DFT results

Calculations on rhombohedral RuCo2PtAl4 (R-3m) with MS-PBEl yield a DOS near EF (about ±0.2 eV) of 0.448 states/eV per atom. Calculations on the (001) surface of monoclinic Rh4Co (C2/m) (11.2 Å thick film) with LDA yield a DOS near EF (about ±0.2 eV) of 1.743 states/eV per atom, a DOS spin polarization near EF of -7.38 % and a largest local spin magnetic moment μ_spin of 1.533 Bohr magnetons.